We ran PBEsol on a neutral Sc vacancy in ScPdGa (P-6m2) (36-atom cell) and found that its N(E) within ~0.4 eV of EF is 0.654 states/eV per atom. We ran SevenNet-0 (machine-learned potential) on Zr5MnSb2 (I4/mcm) and found that its softest optical mode frequency at q = 0 (negative if unstable) is 61.14 1/cm. When As substituting for O (next to 2 Sc and 1 Ta) in wolframite-type ScTaO4 (P2/c) (1 in 16) is calculated with r2SCAN, the net spin magnetic moment per cell is 1 μ_B and the max. atomic spin moment ms is 0.405 μ_B. When SrCaAg2O4 (P-1) is calculated with r2SCAN, the bulk modulus B is 98 GPa. We ran HSE06 on the (11-20) surface of CsMnVCl6 (P312) (12.6 Å film) and found that its magnetization M is 0.78 μ_B/atom. When Ga2Te2S3 (C2/m) is calculated with rev-vdW-DF2, the electron band mass is 0.33 m_e. When In substituting for Ge in BaNiGe (Pnma) (1 in 8) is calculated with r²SCAN+SOC (remark: doubtful: it includes the strain energy of another functional's geometry), the substitutional energy is 0.91 eV. We ran r2SCAN on magnesium at the zinc position (MgZn) in Ba4ZnIn2 (I4/mmm) (1/4 substitution) and found that its a is 8.508 Å, its lattice parameter c is 8.293 Å, its average distance from the dopant site to its 8 nearest neighbors is 3.768 Å and its ΔV/V (per-atom volumes) is 1.232 %.